DFT results

MACE-MPA-0 (machine-learned potential) predicts that MgZnO2 in R-3m (+1.6% uniaxial strain along [0001], other dimensions held) has an energy relative to the unstrained cell of 2.359 meV/atom and a uniaxial stress, positive in tension of 4.714 GPa.
GGA-PBEsol gives CdZn3Hg2S5Se in No. 8 (+3.6% biaxial strain parallel to (001)) an energy relative to the unstrained cell of 19.78 meV/atom and a mean in-plane stress, positive in tension of 3.839 GPa.
rigid-ion Morse (force field) predicts that titanite-type CaGe2O5 in C2/c (-1% biaxial strain in the (001) plane) has an energy relative to the unstrained cell of 1.920 meV/atom and a mean in-plane stress, positive in tension of -2.642 GPa.
GGA-PBEsol gives ordered Mg0.5Hg0.5S in No. 156 ([1-100] axis strained by +2.25%, remaining dimensions unchanged) an energy relative to the unstrained cell of 3.099 meV/atom and a uniaxial stress, positive in tension of 1.833 GPa.
rev-vdW-DF2 predicts that BaSr2CaSe4 in P2/m (-3% uniaxial strain along [100]) has an energy relative to the unstrained cell of 5.407 meV/atom and a uniaxial stress, positive in tension of -1.802 GPa.
BLYP predicts that β-HgS in F-43m (+1% uniaxial strain along [001]) has an energy relative to the unstrained cell of 0.170 meV/atom and a uniaxial stress, positive in tension of 0.220 GPa.
r2SCAN meta-GGA gives GeS2 in No. 43 (under +3% shear between [001] and [010]) an energy relative to the unstrained cell of 0.537 meV/atom and a shear stress of 0.184 GPa.
MACE-MPA-0 (machine-learned potential) predicts that LaSc3S4 in No. 221 (+0.75% biaxial strain parallel to (001)) has an energy relative to the unstrained cell of 1.483 meV/atom and a mean in-plane stress, positive in tension of 1.533 GPa.
r2SCAN meta-GGA gives ordered Cd0.25Zn0.75Se0.5Te0.5 in No. 6 (-2.4% biaxial strain parallel to (010)) an energy relative to the unstrained cell of 9.674 meV/atom and a mean in-plane stress, positive in tension of -2.398 GPa.
r2SCAN meta-GGA gives ordered Mg0.4Cd0.6S in No. 166 (+2% (10-10) biaxial strain, out-of-plane dimension fixed) an energy relative to the unstrained cell of 8.805 meV/atom and a mean in-plane stress, positive in tension of 3.488 GPa.
GFN1-xTB (tight binding) predicts that ordered Si0.5Ge0.5 in No. 38 (under +1.5% shear between [100] and [001]) has an energy relative to the unstrained cell of 0.784 meV/atom and a shear stress of 0.722 GPa.
r²SCAN+D3(BJ) gives Mg2GeO4 in No. 74 (uniaxially strained by +2% along [001]) an energy relative to the unstrained cell of 2.433 meV/atom and a uniaxial stress, positive in tension of 3.813 GPa.
r²SCAN+D4 gives 15R-ZnS (+4.5% (0001) biaxial strain, out-of-plane dimension fixed) an energy relative to the unstrained cell of 42.41 meV/atom and a mean in-plane stress, positive in tension of 7.066 GPa.
PET-OMat-S (machine-learned potential) predicts that hcp Ti (under +4.5% shear between [11-20] and [1-100]) has an energy relative to the unstrained cell of 5.952 meV/atom and a shear stress of 2.148 GPa.
LDA+SOC gives KIF2 in P63/mmc (-3% biaxial strain in the (10-10) plane) an energy relative to the unstrained cell of 4.944 meV/atom and a mean in-plane stress, positive in tension of -1.165 GPa.
PET-OMat-S (machine-learned potential) gives half-Heusler TaFeSb (+1.6% biaxial strain parallel to (111)) an energy relative to the unstrained cell of 6.870 meV/atom and a mean in-plane stress, positive in tension of 3.970 GPa.